Calculated properties

Q: What does HSE06-D3(BJ) on r²SCAN+rVV10 geometries give for one O atom on free-standing pristine monolayer 1H-WSe2 (at the transition state for passing through) (remark: the highest hop lies on one face, not in the crossing)?
A: The theoretical gap between the highest occupied and lowest unoccupied states at Γ for a sheet supercell of 81 atoms is 1.52 eV.